Calculated properties

Cu2GeTeS2 (Cc), (100) surface | r²SCAN+rVV10 | surface energy per unit area 0.51 J/m2
AgFeV2O7 (-111) (P-1) | r²SCAN | surface energy per unit area 0.45 J/m2
BaPd3Au2 (21-32) (P6/mmm) | r²SCAN | surface energy per unit area 1.19 J/m2
Y2CH (R-3m), (0001) surface | r²SCAN | surface energy per unit area 0.64 J/m2